At the DFT-r2SCAN level, Nb2RuSi2 (#127) shows an enthalpy of formation of -0.66 eV atom⁻¹.
At the DFT-r2SCAN level, Sr3Ni4Ge4 (#217) shows an enthalpy of formation of -0.49 eV atom⁻¹.
According to r²SCAN+rVV10, CsCaPmBr6 (#163) has an enthalpy of formation of -2.17 eV atom⁻¹.
At the r²SCAN+rVV10 level, La5CoSb2 (#55) shows an enthalpy of formation of -0.84 eV atom⁻¹.
At the DFT-r2SCAN level, ZrSbH (#187) shows an enthalpy of formation of -0.75 eV atom⁻¹.
According to r²SCAN+rVV10, Cs5(AsO4)F2 (#38) has an enthalpy of formation of -2.21 eV atom⁻¹.
According to DFT-r2SCAN, CuCoTe6 (R-3) has an enthalpy of formation of 0.06 eV atom⁻¹.
At the DFT-r2SCAN level, ordered Hf0.5Zr0.5AsTe (#44) shows an enthalpy of formation of -0.96 eV atom⁻¹.
At the DFT-r2SCAN level, SrYAg2 (#38) shows an enthalpy of formation of -0.22 eV atom⁻¹.
According to DFT-r2SCAN, Y2Pd3AgGa4 (#115) has an enthalpy of formation of -0.72 eV atom⁻¹.
At the DFT-r2SCAN level, In3Ga4 (I4/mmm) shows an enthalpy of formation of 0.10 eV atom⁻¹.
At the DFT-r2SCAN level, Sr8Rh3IrO16 (I-4) shows an enthalpy of formation of -2.22 eV atom⁻¹.